First-principles data

Crystal; Symmetry; System; Method; Remark; Result
tetragonal Ag5Cu3; P4mm, #99; Cd at the Cu position (site 1 of 3), on 1 of 12 sublattice sites; r²SCAN; -; density of states within about 0.4 eV of the Fermi level 0.276 states/eV per atom
monoclinic Pb2CdSnSe4; P2/m, #10; neutral Sn-on-Cd antisite, 32-site supercell, all Δμ = 0 relative to the elemental phases; revTPSS; doubtful: it includes the strain energy of another functional's geometry; defect formation energy -0.09 eV